First-principles data

At the LAK on r2SCAN geometries level, an H atom (neighbours Ga at 1.74 Å (which has 4 O), In at 1.97 Å (4 O); nearest O at 2.45 and 2.50 Å) at an O vacancy holding two H (charge 0; as two H on metals; the missing O was bonded to 2 In and 2 Ga; nearest metals Ga at 1.8 Å, In at 2.1 Å, Ga at 2.4 Å, In at 2.5 Å and In at 3.6 Å) in amorphous InGaZnO4 quenched at 270 K/ps (remark: such values missed their lab check, which had only other elements; a learned potential made the glass) shows a ²H quadrupole coupling C_Q (eQV_zz/h) of 0.071 MHz and an EFG asymmetry parameter η of 0.06.